Computed values

Task: estimate the r2SCAN+rVV10 result for H₂ on α-cristobalite SiO₂ (101) with 4.9 F per square nanometre (molecular adsorption, coverage 0.61 nm⁻²).
Answer: closest nonbonded contact between adsorbate H and surface O 2.89 angstrom and maximum change in H–H bond length upon adsorption 0.002 angstrom